First-principles data

Interstitial Ru (Ruᵢ) in alpha-aluminium oxide (R3̄c) (charge -1, spin 1/2, about C1 symmetry, nucleus: Ru with 4 O at 2.01 to 2.52 Å and 3 Al at 2.19 to 2.28 Å, part of the defect and with the most spin) was studied in r2SCAN on HSE06 geometries (remark: transition-metal guests' couplings missed their lab check; this charge is never the stable one; the orbital term is left out, and may be large), where its isotropic HFCC of ¹⁰¹Ru equals -82.5 MHz and its b(¹⁰¹Ru) [A∥ = a + 2b] equals 22.3 MHz.